DFT results

Na2CsSbO4 (I-42m, No. 121); SevenNet-0+D3(BJ) (machine-learned potential); volume: 18.3 Å3/atom
RhScH6 (R-3m, No. 166); mTASK; theoretical band gap: 1.36 eV
PbSn2Si (P3m1, No. 156); r²SCAN+SOC; electronic DOS in a window of about ±0.2 eV centered on the Fermi energy: 0.165 states/eV per atom
Tl3SeCl (C2/m); PBEsol; theoretical band gap: 0.20 eV
ordered Zr0.5Hf0.5GeSb (P4mm, No. 99), in the unit cell of ZrNbGe2Sb2; HISS; electronic DOS in a window of about ±0.2 eV centered on the Fermi energy: 0.257 states/eV per atom
In2C3N6 (C2/m, No. 12), uniaxial [100] strain of +3%, laterally clamped; r2SCAN; softest optical mode frequency at q = 0 (negative if unstable): -45.05 1/cm
Ni2ZrSb (P63/mmc, No. 194); MACE-MPA-0 (machine-learned potential); ΔH_f: -0.55 eV/atom
MnCuYGe2 (I-4m2, No. 119), uniaxial [110] strain of +0.75%; r2SCAN (remark: without LO-TO splitting); highest-frequency Γ mode without LO–TO splitting: 260 1/cm
InRh2Fe (P4/mmm, No. 123), at 12 GPa; r²SCAN+SOC; electronic DOS in a window of about ±0.2 eV centered on the Fermi energy: 0.596 states/eV per atom; maximum atom-resolved spin moment: 3.364 Bohr magnetons; maximum absolute site-resolved orbital moment m_orb: 0.040 Bohr magnetons
In3BN3P (P3m1, No. 156), -1% (11-20) biaxial strain; PBEsol; strain energy per atom: 2.492 meV/atom; mean in-plane normal stress in the tension-positive convention: -2.780 GPa
Cd4S3Se (Pmm2); HSE06; theoretical band gap: 1.84 eV
BaLu3 (P4/mmm); PET-MAD-S 1.6 (machine-learned potential); elastic tensor component C44: 21.21 GPa; Poisson's ratio (Voigt–Reuss–Hill average): 0.299; polycrystalline longitudinal elastic wave velocity v_l: 2.438 km s⁻¹; aggregate shear-wave velocity V_S: 1.306 km s⁻¹; Debye temperature (elastic): 134.7 K
IrNaTe2 (P63/mmc, No. 194); r2SCAN (remark: doubtful); static dielectric constant κ: 18.6
GaCuSe2 (I-42d, No. 122), in the unit cell of CuInSe2; PBE0; theoretical direct band gap: 1.611 eV; vs measured: unstrained GaCuSe2 (chalcopyrite, I-42d): band gap = 1.67 eV
K2SiF2Cl4 (C2/m); PBEsol; average ε_∞: 2.497; isotropically averaged refractive index n(λ → ∞): 1.580
Cu2ZnTiS2Se2 (Fmm2); LDA; softest optical mode frequency at q = 0 (negative if unstable): 45.66 1/cm
Li2MgCdN2 (R3m); PBEsol; bulk elastic modulus: 99 GPa
CsLi3Br4 (Pm-3m); PBEsol (remark: doubtful); hole eff. mass (directional harmonic avg.): 0.730 m₀
ordered Cs0.25Rb0.25K0.5I (P2/m, No. 10), at 4 GPa; B1WC; theoretical direct band gap: 5.213 eV
monoclinic As2Se3, uniaxial [001] strain of -3%; MACE-MPA-0+D3(BJ) (machine-learned potential) (remark: doubtful: it relaxed to a cell whose proportions differ from the given one's by over 8%); strain energy per atom: 4.737 meV/atom; uniaxial tensile stress (negative in compression): -1.923 GPa
YAgSe2 (P3m1), on the lattice of YAgS2; r²SCANh; theoretical direct band gap: 3.029 eV
TaNi6Sn (P4/mmm), +2% biaxial strain in the (110) plane; EV93; electronic DOS in a window of about ±0.2 eV centered on the Fermi energy: 0.608 states/eV per atom
Ni2LiAsP (Cmcm, No. 63); HSE06; electronic DOS in a window of about ±0.4 eV centered on the Fermi energy: 0.371 states/eV per atom
PbCdTe2 (R-3m, No. 166); LDA; softest optical mode frequency at q = 0 (negative if unstable): 60.11 1/cm
A15 AuTa3 (Pm-3n, No. 223), +0.5% (001) biaxial strain; r²SCAN+SOC; theoretical band gap: 0.00 eV; vs measured: unstrained AuTa3 (A15, Pm-3n): band gap = 0 eV (a metal, no gap)
LaTlS2 (R-3m); HSE06; conduction-band effective mass: 1.43 m₀
chalcopyrite CdSiAs2 (I-42d, No. 122), +1% (100) biaxial strain; r2SCAN; volume: 24.2 Å3/atom
WCuSe4 (P2/c, No. 13); PBEsol (remark: doubtful); electronic DOS in a window of about ±0.4 eV centered on the Fermi energy: 0.578 states/eV per atom
Be4ZnS5 (R3m); r2SCAN; mass density: 2.816 g/cm^3; average nearest-neighbor distance: 2.119 Å; a-axis lattice constant: 3.516 Å; c-axis lattice parameter: 43.26 Å; average Be-site bond length (4 nearest neighbors): 2.131 Å
Cs3KRb2Au3Br3 (Cm); PBEsol; bulk elastic modulus: 12 GPa
InAlGaB2N5 (Cm, No. 8), -1.6% (001) biaxial strain; HSE06; theoretical direct band gap: 3.277 eV
GaCuCl4 (I-4, No. 82); PBEsol; bulk elastic modulus: 7 GPa